First-principles data

HSE06 hybrid DFT gives Mg7S5Se2 (R-3m) (-2.4% (0001) biaxial strain, out-of-plane dimension fixed) a calculated VBM–CBM gap of 2.84 eV.
WC predicts that NaZn4As3 (R-3m) (+0.8% uniaxial strain along [11-20]) (remark: doubtful: the gap is so narrow that the bands may be crossed or inverted) has a calculated VBM–CBM gap of 0.04 eV.
r2SCAN+rVV10 gives AuGaSTe (R3m) a calculated VBM–CBM gap of 0.00 eV.
r2SCAN meta-GGA gives Zr2TeSe (P-1) a calculated VBM–CBM gap of 0.00 eV.
r2SCAN0 gives Zn2BeMgTe4 (P3m1) a calculated VBM–CBM gap of 3.60 eV.
rMS-RPBEl predicts that In3Zn3Ir4 (P2/m) (remark: doubtful: the cell isn't fully relaxed) has a calculated VBM–CBM gap of 0.00 eV.
DFT (PBEsol) gives TiPrGe (P4/nmm) (+2.4% (100) biaxial strain, out-of-plane dimension fixed) a calculated VBM–CBM gap of 0.00 eV.
HSE06 hybrid DFT gives NaCaSbCl6 (P312) a calculated VBM–CBM gap of 4.24 eV.